{"formula": "zinc-blende BP", "case": "Co at the B position, q = +1, 1 unpaired spin, defect density 1e20 cm⁻³, without phonon-carrier scattering", "xc": "PBEsol (partly with r2SCAN force constants) + T-matrix and Boltzmann transport", "remark": "the same calculation in r2SCAN missed its lab check on dopants that give free carriers; leaves out scattering by the defect's spin or reorientation; rough, as its spin state depends on the k-points", "lattice thermal conductivity κ_L at 200 K [W/(m K)]": 137, "lattice thermal conductivity κ_L at 400 K [W/(m K)]": 81.2, "lattice thermal conductivity κ_L at 600 K [W/(m K)]": 62.4}
{"formula": "α-quartz SiO2", "sg": "P3221, trigonal", "case": "C-F pair (C_Si–F_O), charge -1, atom: Si with 1 F at 1.66 Å, 3 O at 1.66 to 1.74 Å and 1 C at 2.15 Å, 1.1 Å from the defect", "xc": "r2SCAN ΔSCF", "remark": "such values missed their lab check; the frozen core may make Si's shifts 10 to 20% too large", "change in silicon 2p binding energy from its perfect-crystal value [eV]": -1.26, "Si 2p initial-state CLS vs. defect-free bulk [eV]": -0.81, "screening contribution to the Si 2p binding-energy shift with respect to the pristine crystal [eV]": -0.45}
{"formula": "bixbyite In2O3", "sg": "Ia-3", "case": "Sc on In's site, C2-symmetric In site, neutral", "xc": "HSE06 (partly with r2SCAN force constants) + T-matrix and Boltzmann transport", "remark": "the same calculation in r2SCAN missed its lab check", "lattice thermal conductivity (LTC) with 1 × 10^17 defects/cm^3 at T = 300 K [W/(m K)]": 12.8, "κ_ph (T = 300 K, n_def = 1 × 10¹⁸ cm⁻³) [W/(m K)]": 12.8, "phononic thermal conductivity at 300 K with 1 × 10¹⁹ defects per cubic centimetre [W/(m K)]": 12.7, "lattice thermal conductivity κ_L (300 K, 1e20 defects/cm³) [W/(m K)]": 12.4, "300 K lattice thermal conductivity at a defect density of 1E21 cm-3 [W/(m K)]": 10.5}
{"formula": "GaN", "case": "Ge at the N position, total magnetic moment 3 μB for q = +2 and 2 μB for q = +1, metastable configuration at q = +1", "xc": "DD-r2SCAN", "generalized coordinate change ΔQ, charge states +2/+1 [amu^½ Å]": 1.76, "maximum ionic displacement between the +2 and +1 charge states [Å]": 0.10}